Simulation summary

At the r²SCAN level, MgZn2-type BaMg2 (10-10) (thickness t = 5.7 Å) shows a surface energy σ of 0.5 J m-2. According to B3PW91, Mg3ZnO4 in Cmmm, #65 has a theoretical electronic band gap of 5.5 eV. According to vdW-DF-cx, Ba2SrAg in Pnma, #62 has a DOS near E_F (about ±0.4 eV) of 1.011 states/eV per atom. At the DFT-LDA level, a (101) slab of Ti4PtZn (~9 Å thick, outermost Ti replaced by Hf) shows an electron work function of 3.4 eV. According to GGA-PBEsol, CsCuCdSeS in C2/m, #12 has an effective mass of electrons of 0.30 m_e. According to r²SCAN+SOC, Pt4PdZn5 (101) in P4/mmm, #123 (thickness t = 11.2 Å) (remark: doubtful: it includes the strain energy of another functional's geometry) has a surface energy σ of 1.8 J m-2. According to r²SCAN+D3(BJ)-ATM, Ge substituting for Ga (5-fold site) in SrAu2Ga2 in Cmme (1 in 12) has an energy of substitution of 0.2 eV. At the r²SCAN level, a neutral As-on-S antisite defect (site 1 of 2) in Y8As3PS4 in R-3m, #166 (32-atom supercell, referenced to the pure elements) shows an E_f of 0.9 eV. According to HSE12s, a neutral vacancy on the Ta sublattice (site 3 of 3) in Ta3W3Mo in Cm, #8 (28 atoms/cell) has a DOS near E_F (about ±0.4 eV) of 0.601 states/eV per atom. According to optPBE-vdW, BaAu2GeTe4 (010) in I222, #23 (thickness t = 15.9 Å) (remark: doubtful: it includes the strain energy of another functional's geometry) has a surface energy σ of 0.2 J m-2. According to PBEsol+DMFT, Ni replacing Mn (next to 4 Al and 8 Mn) in Mn2FeAl in P4mm, #99 (1-in-16 replacement) has a maximum long-time d-shell magnetic moment in the paramagnetic phase of 3.069 μB and a largest instantaneous d-shell magnetic moment of 3.380 μB. At the r²SCAN level, a neutral vacancy on the Sc sublattice (site 5 of 5) in Sc12GaAl3 in P4/mmm, #123 (32 atoms/cell) shows an avg. 1NN radial relaxation around the defect (+ outward, − inward) of -0.017 Å and a maximum host-atom displacement of 0.150 Å.